In3HfSc2 (No. 123), (110) slab, 4.5 Å film; GGA-PBEsol; vacuum work function 3.78 eV
ZnLiNaO2 (No. 156); CAM-B3LYP; computed maximum bandgap in the neighbourhood of the Fermi energy 6.618 eV; computed energy separation between the highest filled and lowest empty states 6.618 eV
CoPTe (P21/c), (110) surface, 12.2 Å film; BLYP; vacuum work function 4.12 eV
RhV (No. 65), (100) slab, 11.5 Å film; GGA-PBEsol; vacuum work function 4.62 eV
SrCu2B2O6 (I4/mcm); r²SCAN (remark: not the ground state); computed energy separation between the highest filled and lowest empty states 1.053 eV
Fe4TaHf (No. 164), neutral Fe vacancy (site 2 of 3), 36-atom cell, from the pure elements; GGA-PBEsol; defect formation energy 2.51 eV
GaScO3 (No. 185); r²SCAN; electron effective mass m* 0.44 m0
ilmenite TiNiO3, Sc-for-Ni substitution, 12.5% Sc; r²SCAN (remark: not the ground state); net spin magnetic moment per cell 13 μB; highest spin magnetic moment among all atomic sites 1.632 μB
IrRu3 (No. 187); r²SCAN; mean density of states in a window of roughly ±0.2 eV centred on E_F 0.735 states/eV per atom; average band velocity magnitude at E_F 6.308 10⁵ m/s
Sc3MnCu2Pb3 (Amm2); GGA-PBEsol; computed band gap 0.00 eV
In2FeHf6 (No. 189), Zn-for-In substitution, 1 in 6; PET-OMat-S (machine-learned potential); substitutional energy 0.23 eV
In2Pt3Sb (No. 63), (010) slab, 7.1 Å film; r²SCAN; vacuum work function 4.31 eV